B1 InP / DFT (r2SCAN) / net magnetization 0.00 μB per atom
TaAgO₃ in I4/mcm, #140 / DFT (r2SCAN) / net magnetization 0.00 μB per atom
FeMnW₄B₄ in P4/mbm, #127 / DFT (r2SCAN) / net magnetization 0.01 μB per atom
Ga₄ZnPtHf in P4/mmm, #123 / DFT (r2SCAN) / net magnetization 0.00 μB per atom
HgKP in P6₃/mmc, #194 / DFT (PBE) / net magnetization 0.00 μB per atom
ThCs₂I₃Cl₃ in P3m1, #156 / DFT (r2SCAN) / net magnetization 0.00 μB per atom
LaBr₂ in I4/mmm, #139 / DFT (PBE) / net magnetization 0.00 μB per atom
PdBa₂Si₂O₇ in P4̄2₁m, #113 / DFT (r2SCAN) / net magnetization 0.17 μB per atom
Y₃CaH₄ in R3̄m, #166 / DFT (PBE) / net magnetization 0.07 μB per atom
MnMg₂PI₃ in P3m1, #156 / r2SCAN+rVV10 / net magnetization 0.00 μB per atom
SbCl3F6 in P-1 / r2SCAN+D4 / net magnetization 0.00 μB per atom
NiAg₂O₂ in P3̄m1, #164 / DFT (PBEsol) / net magnetization 0.00 μB per atom
Rb₂SiTe₃ in C2/m, #12 / DFT (r2SCAN) / net magnetization 0.00 μB per atom
Co₂MgGe in Fm3̄m, #225 / DFT (r2SCAN) / net magnetization 0.00 μB per atom
CoVBaAs₂ in P4/nmm, #129 / DFT (r2SCAN) / net magnetization 0.00 μB per atom
VCrGaF₆ in R3, #146 / r2SCAN+U / net magnetization 0.00 μB per atom
ramsdellite MnO2 in Pnma / r2SCAN+U / net magnetization 0.00 μB per atom
LiBeN in P63/mmc / r2SCAN+rVV10 / net magnetization 0.00 μB per atom
MoYSr₂O₆ in C2/m, #12 / r2SCAN+U / net magnetization 0.00 μB per atom
B₂S₃ in Cc, #9 / DFT (r2SCAN) / net magnetization 0.00 μB per atom
ordered Sr₀.₅Ca₀.₅PSe₃ in P2₁, #4 / HSEsol / net magnetization 0.00 μB per atom
In₂Ni₇Si₈O₂₆ in P1, #1 / DFT (r2SCAN) (remark: the magnetic order is undecided) / net magnetization 0.14 μB per atom
CuB3As2S2 in P-4m2 / DFT (r2SCAN) / net magnetization 0.00 μB per atom
LaAuO2 in Cmcm / r2SCAN+rVV10 / net magnetization 0.00 μB per atom